At the r²SCAN on r²SCAN+rVV10 geometries level, a surface Al atom (bonded to 5 O; 1.8 Å below the surface's top heavy atom; one of 5 alike) of OH-terminated α-Al2O3(1-102) with terminal and bridging OH densities of 4.1 and 4.1 nm⁻², respectively shows a Q_Bader of Al (ground state) of 2.49 e and a Bader atomic charge q(Al) in the core-hole final state, hole charge counted of 2.90 e.
According to r²SCAN on r²SCAN+rVV10 geometries, an Al atom (in CH3Al; bonded to C, and to 3 N of the surface) of the adsorbed product of the step N-H* + N-AlMe2* → (N)2AlMe* + CH4 (earlier: AlMe3 monomer binds at N-H and loses Me as CH4) on (10-10)-oriented AlN whose outermost Al atoms each carry one NH2 and whose outermost N atoms each carry one H (coverage 1.08 per nm²) (remark: the product may have lower forms) has a Q_Bader of Al (ground state) of 2.36 e, a Bader atomic charge q(Al) in the core-hole final state, hole charge counted of 2.53 e and a ΔN_Bader of the adsorbate (core-hole state minus ground state, overestimates charge transfer) of 0.55.